{"formula": "Y3Ni4Zn2 (131) surface", "sg": "Amm2", "case": "ISPIN = 1", "xc": "r2SCAN+rVV10", "γ_surf [J/m²]": 1.50}
{"formula": "Cd5Te4S (110) surface", "sg": "Imm2", "xc": "r2SCAN+rVV10", "γ_surf [J/m²]": 0.51}
{"formula": "olivine-type Ca2SiSe4 (211) surface", "xc": "DFT (r2SCAN)", "γ_surf [J/m²]": 0.53}
{"formula": "CaErTe2 (10-17) surface", "sg": "R-3m", "xc": "r2SCAN+rVV10", "γ_surf [J/m²]": 0.70}